First-principles data

Task: estimate the PBEsol result for zinc gallium telluride in I-42m, #121.
Answer: mass density 5.756 g/cm^3, ⟨dNN⟩ 2.638 angstrom, lattice parameter along the a axis 5.886 angstrom, c 11.91 angstrom and mean separation ⟨d⟩ between tellurium and its 3 closest neighbors 2.641 angstrom
When ZnGa2Te4 (phase not stated) is measured, the density is 5.674 g/cm³ (X-ray density).

Task: estimate the MACE-MPA-0 (machine-learned potential) result for Cu3Sn2Bi in P63/mmc, #194.
Answer: shear modulus (VRH average) 21.35 GPa, E_VRH 57.84 GPa, C11 91.56 GPa, C12 64.93 GPa, C13 46.14 GPa and C33 99.87 GPa

Q: What does HSE06 give for Pb3Ga3Ge2SbO14 in P321?
A: The computed largest eigenvalue gap in the neighborhood of the Fermi level is 3.873 eV and the computed highest occupied to lowest unoccupied eigenvalue gap is 3.873 eV.

Task: estimate the rVV10 result for a neutral H interstitial in AlBr4 in P-1 (30-atom cell, from the pure elements).
Answer: formation energy E_f 2.2 eV

Q: What does HSEsol give for the Ru4FeGa5(110) surface in P4/mmm, #123 (4.2 Å film) (remark: doubtful: it includes the strain energy of another functional's geometry)?
A: The surface energy per unit area is 1.9 J/m^2.

Task: estimate the TPSS result for B substituting for C (site 7 of 7) in Hf2Ta4NbC7 in I4mm (14.3% B).
Answer: electronic DOS in a window of about ±0.4 eV centered on the Fermi energy 0.294 states/eV per atom

Q: What does r2SCAN+D3(BJ)-ATM give for I substituting for S (site 2 of 3) in Li3PS4 in Pmn21 (1 in 16)?
A: The energy of substitution is 1.3 eV.

Task: estimate the v2-sregTM result for Ga2SbBi in I-42d, #122.
Answer: electronic DOS in a window of about ±0.4 eV centered on the Fermi energy 0.053 states/eV per atom

Q: What does HSE06 give for Ir-site Ni (NiIr) (next to 6 Gd and 3 In) in GdIrIn in P31m, #157 (1 in 9) (remark: doubtful: it includes the strain energy of another functional's geometry)?
A: The energy of substitution is 0.8 eV.

Q: What does r2SCAN+D3(BJ)+SOC give for Mg5LaAg4 in P4/mmm?
A: The computed Eg is 0.0 eV.

Task: estimate the r²SCAN result for the ScAgZn2(110) surface in F-43m, #216 (4.5 Å film).
Answer: work function 4.1 eV

Task: estimate the r²SCAN result for In-site Re (ReIn) in beta-W-type Nb3In (1 in 8) (remark: doubtful).
Answer: energy of substitution -0.9 eV

Q: What does r²SCAN give for Bi3SbGe2O10 in P1, #1?
A: The mixing enthalpy with respect to Cmc21 Bi2GeO5 and Cmc21 Sb2GeO5 is 3.314 meV atom⁻¹.

Task: estimate the PET-OMat-S (machine-learned potential) result for P substituting for As in Ca2Rh2As in P-1 (1 in 6).
Answer: energy of substitution -0.4 eV

Task: estimate the r2SCAN+D3(BJ) result for a sheet of SnSSe in P63mc, #186 (2 layers).
Answer: computed direct band gap 1.457 eV

Q: What does PBEsol give for the (110) surface of K3Sb2 in C2/c (19.3 Å film)?
A: The electronic DOS in a window of about ±0.2 eV centered on the Fermi energy is 0.487 states/eV per atom.

Q: What does r²SCAN give for La-site Gd (GdLa) (16-fold site) in La6Al7 in R-3m, #166 (1 in 12)?
A: The energy of substitution is 0.2 eV.

Task: estimate the SCAN+rVV10 result for a neutral Ba-site vacancy (VBa) in BaMg3Ga2 in P-1, #2 (36-atom cell).
Answer: electronic DOS in a window of about ±0.4 eV centered on the Fermi energy 0.491 states/eV per atom

Q: What does LDA give for the BaYIn2(110) surface in P4/mmm, #123 (11.0 Å film)?
A: The computed Eg is 0.0 eV.

Q: What does PBEsol give for the (110) surface of Heusler TiCo2Sn in Fm-3m (6.4 Å film)?
A: The net magnetic moment μ is 0.0 μB/atom.

Task: estimate the r²SCAN result for In5GaAsPSb4 in Cm.
Answer: cell volume per atom 31 Å^3/atom

Task: estimate the DD-RSH-CAM result for O-site Cl (ClO) in Sr2CoNbO6 in Fm-3m, #225 (1 in 24) (remark: doubtful).
Answer: computed largest eigenvalue gap in the neighborhood of the Fermi level 2.570 eV

Q: What does LDA give for a neutral Cs-site vacancy (VCs) in CsNa2CuO2 in I4/mmm, #139 (30-atom cell)?
A: The computed largest eigenvalue gap in the neighborhood of the Fermi level is 1.607 eV and the computed highest occupied to lowest unoccupied eigenvalue gap is 0.000 eV.

Q: What does TM give for a neutral Si interstitial in HfCoSi in P4/nmm (24-atom cell, from the pure elements) (remark: doubtful: it includes the strain energy of another functional's geometry)?
A: The formation energy E_f is 2.7 eV.